DFT results

2H-phase MoSe2 (P63/mmc) with 1% P-for-Se substitution (dopant concentration 3.2×10²⁰ cm⁻³), layered crystal in bulk form, neutral dopant superlattice, r2SCAN+rVV10 cell parameters of the undoped host, SOC excluded
functional: LAK on r2SCAN+rVV10 geometries
remark: not checked against measurements
P contribution to the conduction band minimum: 0.1 %
exchange splitting of the conduction band minimum (minority minus majority spin): 0.002 eV